AlNbPd5 (space group No. 123), neutral Pd on the Al site, 28-atom supercell
functional: HSE
density of states within about 0.4 eV of the Fermi energy: 0.171 states/eV per atom

Ag4CuRh4 (space group No. 44)
functional: r2SCAN+rVV10
density of states within about 0.4 eV of the Fermi energy: 1.160 states/eV per atom

NbRuPt2 (space group P4/mmm), Cu substituting for Pt, 25% Cu
functional: r²SCAN
density of states within about 0.4 eV of the Fermi energy: 0.420 states/eV per atom

AgBaMg2Zn (space group No. 107), Au on the Ag site, 1 out of 9
functional: r²SCAN
density of states within about 0.4 eV of the Fermi energy: 0.629 states/eV per atom

Au3Mg2Sc2Zn (space group No. 115)
functional: OFR2
density of states within about 0.4 eV of the Fermi energy: 0.490 states/eV per atom

B8 aluminum phosphide, Si on the P site, 1 out of 24
functional: GGA-PBEsol
density of states within about 0.4 eV of the Fermi energy: 0.223 states/eV per atom

BaPt2As2 (space group I4/mmm)
functional: GGA-PBEsol
density of states within about 0.4 eV of the Fermi energy: 0.457 states/eV per atom

B2 RuTi, Cu on the Ti site, 1 out of 16
functional: GGA-PBEsol
density of states within about 0.4 eV of the Fermi energy: 0.380 states/eV per atom